Ni_3/c-TaN(100) (clean surface, distorted cubic substrate), lowest form found, unreacted with the surface; r2SCAN+rVV10 (remark: this method missed its lab check; the slab's magnetism may be an artefact; a soft, vacancy-free slab, unlike the real crystal); binding energy per atom against isolated adatoms (positive if bound): 0.44 eV; energy to detach one atom as an isolated adatom: 0.57 eV